Computed values

* scandium germanide (Sc2Ge) (Pmma): r2SCAN ρ 4.32 g/cc, formation energy with respect to competing phases 39 meV/atom, cohesive energy E_c 4.76 eV per atom, DOS at E_F 0.57 per eV per atom
* V7Tc7Ni3Al4B14 (Amm2), ISPIN = 1: r2SCAN ρ 7.06 g/cc, cohesive energy E_c 6.14 eV per atom, DOS at E_F 0.452 per eV per atom